DFT results

| formula | space group | system | method | remark | result |
|---|---|---|---|---|---|
| NiAl intermetallic | Pm-3m | Sb_Ni defect | RPBE on r²SCAN geometries | not checked against measurements; may not be converged with the cell's size | heat of solution of antimony (references: bulk Sb and bulk Ni) 3.87 eV |
| amorphous Si2N2O with surface concentrations [NH2] = 1.7 nm⁻², [OH] = 3.4 nm⁻² and [NH] = 3.4 nm⁻² | - | etch step (*NH)(*O)SiF2 + HF(g) + H2O(g) → (*O)SiF3···*NH2 + H2O(g) (HF adding across the Si-N back bond, with H2O as the proton's relay; once the site has reacted with 1 HF), initial-state bond distances at the Si site: 1.58 and 1.60 Å to F, 1.62 Å to O, 1.68 Å to N, surface cell of 1.18 nm² | RPBE//r²SCAN+rVV10 | r2SCAN+rVV10 missed its lab check on barriers; a higher saddle may lie on the way; a lower path may exist; its edge-sharing tetrahedra may be unusually reactive; one patch of a glass that a learned potential made; one site of one small amorphous model; the surface is metastable, as it has a lower form | ΔE‡ relative to the adsorbed reactants 1.85 eV |
| zinc-blende GaP | F-43m | N_P–Cd_Ga, q = -1 | r2SCAN | such values missed their lab check, which had only other elements; one k-point can split like atoms by about 0.3 eV | initial-state Ga 2p core-level shift (CLS) in binding energy vs. pristine bulk, mean over 3 atoms 2.5 Å from the defect centre -0.07 eV; initial-state P 2p core-level shift (CLS) in binding energy vs. pristine bulk, mean over 3 atoms 3.2 Å from the defect centre -0.71 eV; initial-state P 2p core-level shift (CLS) in binding energy vs. pristine bulk, mean over 5 atoms 3.9 Å from the defect centre -0.24 eV; initial-state Ga 2p core-level shift (CLS) in binding energy vs. pristine bulk, mean over 5 atoms 4.1 Å from the defect centre -0.42 eV; initial-state P 2p core-level shift (CLS) in binding energy vs. pristine bulk, mean over 3 atoms 4.6 Å from the defect centre -0.26 eV |
| monoclinic O2Zr | - | H_O defect, threefold-coordinated O site, -1 charge state, free-carrier scattering neglected, directionally averaged | PBEsol (partly with r²SCAN force constants) + T-matrix and Boltzmann transport | the same calculation in r2SCAN missed its lab check on dopants that give free carriers; the defect's scattering is probably a little low; the change in the bonds probably reaches beyond the atoms calculated; the host's anharmonic force constants fit less well than usual; rough, as an atom is too loosely held to be harmonic; sensitive to a small gap between the defect's levels | defect concentration for a 10% reduction in lattice thermal conductivity at 300 K 5.7e+19 per cm³ |